First-principles data

[r2SCAN ΔSCF on r2SCAN+rVV10 geometries] hydroxyl-terminated MgO(111) with 13.1 bridging OH groups per square nanometer, surface Mg atom (bonded to 5 O; 1.1 Å below the adsorbate-free surface's top heavy atom; one of 3 alike) beside the adsorbed product of the step OH* + EtSH → SEt* + H2O, adsorption density 1.09 nm⁻² (remark: its lab check passed, but had no case like this; the product may have lower forms): Mg 2p3/2 core-level shift with respect to the substrate line = 0.20 eV, Mg 2p3/2 XPS shift due to initial-state effects, measured from the substrate's own peak = 0.19 eV, final-state (screening) contribution to the Mg 2p3/2 binding energy shift from the substrate line = 0.01 eV